First-principles data

Calculations on LaNi5In7 [Imm2] with r2SCAN yield a L* (CIELAB colour) of 76, a redness (a*) of 1, a b* coordinate in CIELAB colour space of 0.00 and a C* value in CIELAB color space of 1.
Calculations on Sr3PtP4 [Immm] with r2SCAN yield a L* (CIELAB colour) of 65, a redness (a*) of 5, a b* coordinate in CIELAB colour space of 4 and a C* value in CIELAB color space of 6.
With r2SCAN, we obtain for Mg5Pd2AuIn2 [P4/mbm] a L* (CIELAB colour) of 93, a redness (a*) of -1, a b* coordinate in CIELAB colour space of 4 and a C* value in CIELAB color space of 5.
Calculations on SrMg2Cu2 [I4/mmm] with r2SCAN yield a L* (CIELAB colour) of 91, a redness (a*) of -3, a b* coordinate in CIELAB colour space of 13 and a C* value in CIELAB color space of 13.
With r2SCAN, we obtain for Y2IrCu2 [C2/c] a L* (CIELAB colour) of 77, a redness (a*) of 0.00, a b* coordinate in CIELAB colour space of -1 and a C* value in CIELAB color space of 1.
With r2SCAN+rVV10, we obtain for CaY2Te3 [P-3m1] a L* (CIELAB colour) of 47, a redness (a*) of 18, a b* coordinate in CIELAB colour space of 4 and a C* value in CIELAB color space of 19.
Calculations on MgAu6Zn5 [Cmmm] with r2SCAN yield a L* (CIELAB colour) of 87, a redness (a*) of 2, a b* coordinate in CIELAB colour space of -5 and a C* value in CIELAB color space of 5.
With r2SCAN, we obtain for ScFe4Zn8 [I4/mmm] a L* (CIELAB colour) of 79, a redness (a*) of -1, a b* coordinate in CIELAB colour space of -2 and a C* value in CIELAB color space of 2.
With r2SCAN, we obtain for NiIr2Zn4 [I4/mmm] a L* (CIELAB colour) of 81, a redness (a*) of 2, a b* coordinate in CIELAB colour space of 1 and a C* value in CIELAB color space of 3.
With r2SCAN, we obtain for SrRhIrP2 [I-4m2] a L* (CIELAB colour) of 68, a redness (a*) of 5, a b* coordinate in CIELAB colour space of 4 and a C* value in CIELAB color space of 7.
With r2SCAN+rVV10, we obtain for ZrTaTe4 [P-3m1] a L* (CIELAB colour) of 63, a redness (a*) of 11, a b* coordinate in CIELAB colour space of 8 and a C* value in CIELAB color space of 14.
Calculations on Y3ScGa12 [P4/mmm] with r2SCAN yield a L* (CIELAB colour) of 88, a redness (a*) of -3, a b* coordinate in CIELAB colour space of 1 and a C* value in CIELAB color space of 3.
Calculations on Mg4Pd2Zn [P4/mmm] with r2SCAN yield a L* (CIELAB colour) of 91, a redness (a*) of 0.00, a b* coordinate in CIELAB colour space of 3 and a C* value in CIELAB color space of 3.
With r2SCAN, we obtain for SrPd2SiAs [I4mm] a L* (CIELAB colour) of 72, a redness (a*) of 11, a b* coordinate in CIELAB colour space of 5 and a C* value in CIELAB color space of 12.
With r2SCAN, we obtain for Sc10Sn4N3 [I4/mmm] a L* (CIELAB colour) of 70, a redness (a*) of 0.00, a b* coordinate in CIELAB colour space of 3 and a C* value in CIELAB color space of 3.
With r2SCAN, we obtain for RhAgZn4 [C2/m] a L* (CIELAB colour) of 80, a redness (a*) of 2, a b* coordinate in CIELAB colour space of 5 and a C* value in CIELAB color space of 5.
Calculations on Y5AgGa4 [P4/mmm] with r2SCAN yield a L* (CIELAB colour) of 82, a redness (a*) of 0.00, a b* coordinate in CIELAB colour space of 0.00 and a C* value in CIELAB color space of 0.00.
With r2SCAN+rVV10, we obtain for Ag5SiTe6 [C2/m] a L* (CIELAB colour) of 66, a redness (a*) of 8, a b* coordinate in CIELAB colour space of 1 and a C* value in CIELAB color space of 8.
With r2SCAN, we obtain for Sr3Mg2Au4Ga2 [P-3m1] a L* (CIELAB colour) of 86, a redness (a*) of -4, a b* coordinate in CIELAB colour space of -1 and a C* value in CIELAB color space of 4.
With r2SCAN+rVV10, we obtain for Ac3SiSe2 [Immm] a L* (CIELAB colour) of 56, a redness (a*) of 0.00, a b* coordinate in CIELAB colour space of -3 and a C* value in CIELAB color space of 3.
With r2SCAN, we obtain for TaP4 [C2/c] a L* (CIELAB colour) of 72, a redness (a*) of -2, a b* coordinate in CIELAB colour space of 3 and a C* value in CIELAB color space of 4.
With r2SCAN, we obtain for HfZn2Ga2 [Cmcm] a L* (CIELAB colour) of 78, a redness (a*) of 1, a b* coordinate in CIELAB colour space of 0.00 and a C* value in CIELAB color space of 1.
Calculations on Ni5GaBi [P4/mmm] with r2SCAN yield a L* (CIELAB colour) of 83, a redness (a*) of 0.00, a b* coordinate in CIELAB colour space of 10 and a C* value in CIELAB color space of 10.
Calculations on HfZrPd4Ga2 [P-6m2] with r2SCAN yield a L* (CIELAB colour) of 69, a redness (a*) of -4, a b* coordinate in CIELAB colour space of -11 and a C* value in CIELAB color space of 12.